We ran HSE06 on monoclinic Mg2CdSe3 (space group Cc) and found that its calculated band gap is 2.84 eV.
We ran r2SCAN on tetragonal La2Pd2Pb (space group P4/mbm) and found that its bulk modulus K is 76 GPa.